PBEsol gives interstitial As in MgO (Fm-3m) (charge -1) a distance from As to O (the nearest O) of 1.80 Å, a stretching force constant between As and O (the nearest O) of 24.6 eV/Å², a distance from As to Mg (the 3 nearest Mg) of 2.24 Å and a stretching force constant between As and Mg (the 3 nearest Mg) of 14.2 eV/Å².